LAK ΔSCF on r²SCAN geometries gives an added Al atom (bonded to 1 O at 1.78 Å and 4 N at 1.93 to 2.23 Å; in the electrode's outer plane) at Al on Ta's site (in the electrode's outer plane) in a stack of amorphous HfO2 between TaN(001) electrodes with 4.8 more O per nm² (remark: atoms' shifts narrowly missed their lab check; one small model of the interface; the stack has a lower, rebuilt form; the oxide's binding energies are probably too high) a Fermi-level-referenced Al 2p binding energy (calibrated with one measured line) of 74.81 eV.